A (100) slab of thorium gold silicide (ThAu2Si2) [I4/mmm] (6.5 Å thick film) was studied in DFT-PBEsol, where its electronic density of states near the Fermi level (within about 0.2 eV) equals 0.544 states/eV per atom.
The (11-20) surface of Ti4AuGaC2 [P-6m2] (4.6 Å film) was studied in DFT (r2SCAN), where its electronic density of states near the Fermi level (within about 0.2 eV) equals 0.747 states/eV per atom.
Within AK13, Se substituting for O (site 2 of 2) in BiPO4 [Cmcm] (x_Se = 12.5%) is found to have a calculated largest energy gap near the Fermi level of 3.501 eV and a calculated highest occupied to lowest unoccupied eigenvalue gap of 3.501 eV. Experiment gives undoped BiPO4 (phase not stated) a band gap of 3.7 eV.
Within DFT (r2SCAN), a (101) slab of lutetium bismuth oxide (Lu2BiO2) [I4/mmm] (10.9 Å thick film) is found to have a surface energy γ of 1.04 J/m2.
A neutral As monovacancy in Th3P4-type Pa3As4 (28-atom simulation cell) was studied in hybrid DFT (HSE06), where its electronic density of states near the Fermi level (within about 0.4 eV) equals 1.041 states/eV per atom.
A film, in (110) orientation, of HfPd2Sn intermetallic (about 9 Å thick, with zirconium in place of the outermost hafnium) was studied in HSEsol, where its vacuum work function equals 4.15 eV.
Within optPBE-vdW, a (11-20) slab of strontium gold arsenide (SrAuAs) [P-6m2] (8.9 Å thick film) is found to have an E_vac − E_VBM of 3.87 eV.
Be substituting for Al in tantalum aluminum carbide (Ta3Al2C) [P4132] (x_Be = 6.25%) was studied in DFT-PBEsol, where its calculated highest occupied to lowest unoccupied eigenvalue gap equals 0.000 eV.
Within TPSS, K2SBr3Cl3 [Fmm2] (remark: doubtful: it includes the strain energy of another functional's geometry) is found to have a mixing energy relative to K2SCl6 and K2SBr6 in the Fm-3m structure of 4.404 meV/atom.
A (001) film of GeO2 (about 10 Å thick, with Se for the outermost O) was studied in DFT-PBEsol, where its E_vac − E_VBM equals 6.43 eV.
BaSrAl4S4Se4 [C222] was studied in mBJ, where its calculated energy band gap equals 4.44 eV.
A neutral S monovacancy in La2Nb2O5S2 [I4/mmm] (supercell size: 33 atoms, reference: pure elements) was studied in PET-MAD-S 1.6 (machine-learned potential), where its formation energy E_f equals 4.83 eV.
A (11-20) slab of palladium platinum nickel germanide (PdPt2NiGe2) [P3m1] (4.0 Å thick film) was studied in hybrid DFT (HSE06) (remark: doubtful: it includes the strain energy of another functional's geometry), where its surface energy γ equals 1.50 J/m2.
ZrRuAl [P-62m] was studied in PET-OMat-S (machine-learned potential), where its ΔEf equals -0.62 eV per atom.
Within hybrid DFT (HSE06), hafnium tungsten silicide (Hf2WSi2) [P4/mbm] is found to have a volume per atom of 16.5 A^3/atom.
The (001) surface of Au6Sn2Bi [C2/c] (3.5 Å film) was studied in r²SCAN+D3(BJ) (remark: doubtful: it includes the strain energy of another functional's geometry), where its surface energy γ equals 0.84 J/m2.
The (110) surface of Nb5Mo4Al [P4/mmm] (4.6 Å film) was studied in r²SCAN+SOC, where its vacuum work function equals 4.50 eV.
Within r²SCAN-L, strontium indium iodide (SrIn2I4) [C2/m] (remark: doubtful) is found to have a harmonic average of the effective mass of holes over crystal directions of 1.839 m_0.
A (110) slab of CuAuSn intermetallic [F-43m] (10.7 Å thick film) was studied in DFT (r2SCAN) (remark: doubtful), where its electronic density of states near the Fermi level (within about 0.2 eV) equals 0.381 states/eV per atom.
N substituting for C in Zr3C2S [P63/mmc] (1 of 16 replaced) was studied in hybrid DFT (HSE06), where its substitution energy E_sub equals -1.18 eV.
Within PET-OMat-S (machine-learned potential), the (100) surface of MnNi3 [I4/mmm] (7.0 Å film) (remark: not the ground state) is found to have a surface energy γ of 2.29 J/m2.
Within DFT (r2SCAN), a (001) slab of RhAu8 intermetallic [I4/mmm] (6.1 Å thick film) is found to have a surface energy γ of 1.23 J/m2.
Hg substituting for In (next to 4 Hf, 4 In and 4 Mg) in MgHf2In3 intermetallic [P4/mmm] (x_Hg = 16.7%) was studied in DFT (LDA), where its electronic density of states near the Fermi level (within about 0.4 eV) equals 0.502 states/eV per atom.
Within hybrid DFT (HSE06), a (010) slab of scandium sulfide (Sc2S3) [C2/c] (5.4 Å thick film) is found to have an E_vac − E_VBM of 6.24 eV.